First-principles data

Task: estimate the HSE06 ΔSCF on r2SCAN geometries result for a Ga atom (neighbours O at 1.81, 1.89 and 1.97 Å; H at 1.53 Å; nearest metal In at 3.09 Å; 1.53 Å from the defect) at interstitial H (charge -1; as H on metal; nearest metals Ga at 1.5 Å, Ga at 3.2 Å and In at 4.0 Å) in underdense amorphous InGaZnO4 of density 4.75 g/cm³ (remark: not checked against measurements; a learned potential made the glass; usually not the lowest form at this charge; without the cell's charged background, about 0.2 eV higher per unit of positive charge).
Answer: Ga 2p core-level binding energy shift relative to the Ga average in the defect-free film -0.06 eV